- monoclinic CoNiSi2 (#11): r2SCAN meta-GGA mass density 6.16 g cm⁻³, cohesive energy of the solid 5.13 eV atom⁻¹, DOS at the Fermi level 0.333 per eV per atom
- triclinic BiZn7O3F13 (#2): r2SCAN+rVV10 mass density 5.81 g cm⁻³, signed distance to the hull of all other phases (positive above) 42 meV atom⁻¹, cohesive energy of the solid 3.75 eV atom⁻¹
- monoclinic BiScO4 (#13): r2SCAN meta-GGA mass density 6.97 g cm⁻³, signed distance to the hull of all other phases (positive above) 23 meV atom⁻¹, cohesive energy of the solid 5.08 eV atom⁻¹
- hexagonal Zr5Al3C (#193): r2SCAN meta-GGA mass density 5.41 g cm⁻³, signed distance to the hull of all other phases (positive above) 61 meV atom⁻¹, cohesive energy of the solid 5.77 eV atom⁻¹, DOS at the Fermi level 0.67 per eV per atom
- orthorhombic NaLiSn2N2 (#31): r2SCAN+rVV10 mass density 5.00 g cm⁻³, signed distance to the hull of all other phases (positive above) 36 meV atom⁻¹, cohesive energy of the solid 3.46 eV atom⁻¹
- HfAuIn (P-62m): r2SCAN meta-GGA mass density 13.43 g cm⁻³, signed distance to the hull of all other phases (positive above) 126 meV atom⁻¹, cohesive energy of the solid 4.46 eV atom⁻¹, DOS at the Fermi level 0.30 per eV per atom
- rhombohedral Hf2Bi2N (#166): vdW-DF-cx mass density 12.48 g cm⁻³, signed distance to the hull of all other phases (positive above) 41 meV atom⁻¹, DOS at the Fermi level 0.49 per eV per atom
- B2 MnNi (Pm-3m): r2SCAN meta-GGA mass density 7.57 g cm⁻³, signed distance to the hull of all other phases (positive above) -65 meV atom⁻¹, cohesive energy of the solid 4.22 eV atom⁻¹, DOS at the Fermi level 0.49 per eV per atom
- ScCu2Si2 (I4/mmm): r2SCAN meta-GGA mass density 5.23 g cm⁻³, signed distance to the hull of all other phases (positive above) -35 meV atom⁻¹, cohesive energy of the solid 4.76 eV atom⁻¹, DOS at the Fermi level 0.20 per eV per atom
- cubic La3Cu3Sb4 (#220): r2SCAN+rVV10 mass density 7.62 g cm⁻³, signed distance to the hull of all other phases (positive above) -16 meV atom⁻¹, cohesive energy of the solid 4.57 eV atom⁻¹
- tetragonal Li5Zr6PtCu24 (#115): DFT (PBEsol) mass density 7.87 g cm⁻³, signed distance to the hull of all other phases (positive above) 26 meV atom⁻¹, DOS at the Fermi level 0.59 per eV per atom
- hexagonal TbBeP (#194): r2SCAN meta-GGA mass density 6.90 g cm⁻³, signed distance to the hull of all other phases (positive above) 126 meV atom⁻¹, DOS at the Fermi level 0.19 per eV per atom
- beta-NaFeO2-type LiInSe2: r2SCAN+rVV10 mass density 4.47 g cm⁻³, signed distance to the hull of all other phases (positive above) -55 meV atom⁻¹, cohesive energy of the solid 3.44 eV atom⁻¹; vs experimental value: density = 4.47 g/cm³ (orthorhombic)
- tetragonal Fe3Pt (#127): r2SCAN meta-GGA mass density 11.48 g cm⁻³, signed distance to the hull of all other phases (positive above) 39 meV atom⁻¹, cohesive energy of the solid 5.09 eV atom⁻¹, DOS at the Fermi level 0.58 per eV per atom
- trigonal HfBe2C2 (#164): r2SCAN meta-GGA mass density 7.96 g cm⁻³, signed distance to the hull of all other phases (positive above) 50 meV atom⁻¹, cohesive energy of the solid 6.40 eV atom⁻¹, DOS at the Fermi level 0.05 per eV per atom
- rhombohedral Li3Ni2Ga3 (#166): r2SCAN meta-GGA mass density 5.63 g cm⁻³, cohesive energy of the solid 3.16 eV atom⁻¹, DOS at the Fermi level 0.322 per eV per atom
- La4Ga6O15 (Ima2): r2SCAN+rVV10 mass density 6.00 g cm⁻³, signed distance to the hull of all other phases (positive above) 35 meV atom⁻¹, cohesive energy of the solid 5.94 eV atom⁻¹
- hexagonal Ti3O (#191): r2SCAN meta-GGA mass density 4.89 g cm⁻³, cohesive energy of the solid 5.71 eV atom⁻¹, DOS at the Fermi level 0.054 per eV per atom
- tetragonal Ca3Mg2RuO3 (#129): r2SCAN+rVV10 mass density 3.72 g cm⁻³, signed distance to the hull of all other phases (positive above) 195 meV atom⁻¹, cohesive energy of the solid 4.86 eV atom⁻¹, DOS at the Fermi level 0.26 per eV per atom
- trigonal Ni15Au6Si (#143): r2SCAN meta-GGA mass density 12.52 g cm⁻³, signed distance to the hull of all other phases (positive above) 84 meV atom⁻¹, cohesive energy of the solid 4.31 eV atom⁻¹, DOS at the Fermi level 0.80 per eV per atom
- cubic Na6O(SeO4)2 (#225): r2SCAN meta-GGA mass density 3.03 g cm⁻³, signed distance to the hull of all other phases (positive above) 18 meV atom⁻¹, cohesive energy of the solid 3.65 eV atom⁻¹
- rhombohedral Th2GeC (#166): r2SCAN+rVV10 mass density 9.81 g cm⁻³, signed distance to the hull of all other phases (positive above) 105 meV atom⁻¹, cohesive energy of the solid 6.68 eV atom⁻¹, DOS at the Fermi level 0.37 per eV per atom
- tetragonal NbSiAs (#129): r2SCAN meta-GGA mass density 6.69 g cm⁻³, signed distance to the hull of all other phases (positive above) -73 meV atom⁻¹, cohesive energy of the solid 5.30 eV atom⁻¹, DOS at the Fermi level 0.17 per eV per atom
- monoclinic Ti2V2O7 (#12): r2SCAN+U mass density 3.86 g cm⁻³, signed distance to the hull of all other phases (positive above) 89 meV atom⁻¹
- c-Zr3N4: r2SCAN meta-GGA mass density 7.04 g cm⁻³, signed distance to the hull of all other phases (positive above) 61 meV atom⁻¹, cohesive energy of the solid 6.92 eV atom⁻¹; vs experimental value: density = 7.15 g/cm³ (cubic (c-Zr3N4))
- orthorhombic CsLuF4 (#51): r2SCAN meta-GGA mass density 5.79 g cm⁻³, cohesive energy of the solid 5.35 eV atom⁻¹
- orthorhombic Eu3GaO (#74): r2SCAN meta-GGA mass density 7.43 g cm⁻³, signed distance to the hull of all other phases (positive above) -15 meV atom⁻¹, cohesive energy of the solid 3.92 eV atom⁻¹, DOS at the Fermi level 1.26 per eV per atom
- trigonal NaMg2Sc2Zr2N3 (#164): r2SCAN meta-GGA mass density 3.77 g cm⁻³, signed distance to the hull of all other phases (positive above) 84 meV atom⁻¹, cohesive energy of the solid 5.04 eV atom⁻¹, DOS at the Fermi level 0.47 per eV per atom
- trigonal Ac2O3 (#164): r2SCAN meta-GGA mass density 9.09 g cm⁻³, signed distance to the hull of all other phases (positive above) -464 meV atom⁻¹, cohesive energy of the solid 6.71 eV atom⁻¹; vs experimental value: density = 9.19 g/cm³ (printed as specific gravity)
- triclinic Ag8CdAl6TcF32 (#2): r2SCAN meta-GGA mass density 5.15 g cm⁻³, signed distance to the hull of all other phases (positive above) 49 meV atom⁻¹, cohesive energy of the solid 4.37 eV atom⁻¹
- tetragonal WGa2 (#139): r2SCAN meta-GGA mass density 11.77 g cm⁻³, cohesive energy of the solid 4.27 eV atom⁻¹, DOS at the Fermi level 0.66 per eV per atom
- rhombohedral CuZnScO3 (#160): r2SCAN meta-GGA mass density 4.95 g cm⁻³, signed distance to the hull of all other phases (positive above) 11 meV atom⁻¹, cohesive energy of the solid 5.26 eV atom⁻¹